m-hafnium(IV) oxide, substitutional Cu impurity at the Hf site, charge -1, spin 1, about C1 symmetry, nucleus: O with 1 Cu at 1.95 Å and 2 Hf at 2.05 to 2.06 Å, 1.95 Å from the atom with the most spin
functional: HSE06
remark: the ground state is unsure
PAW-sphere p spin population of the atom: 0.254 electrons

α-quartz silicon(IV) oxide in P3₂21, trigonal, Ga–P complex (Ga_Si–P_Si), charge -1, spin 1/2, about C1 symmetry, nucleus: O with 1 Si at 1.61 Å and 1 P at 1.69 Å, 1.69 Å from the atom with the most spin
functional: HSE06
remark: this charge is never the stable one
PAW-sphere p spin population of the atom: 0.127 electrons

sapphire (aluminum(III) oxide), F–H complex (F_O–Hᵢ), charge +1, spin 1/2, about C1 symmetry, nucleus: O with 4 Al at 1.86 to 2.00 Å and 1 H at 2.00 Å, 2.0 Å from the atom with the most spin
functional: HSE06
remark: this charge is never the stable one
PAW-sphere p spin population of the atom: 0.055 electrons

β-Si3N4 in P63/m, interstitial O, charge +1, spin 1/2, about C1 symmetry, nucleus: N with 3 Si at 1.70 to 1.75 Å, 3.29 Å from the atom with the most spin
functional: HSE06
PAW-sphere p spin population of the atom: 0.013 electrons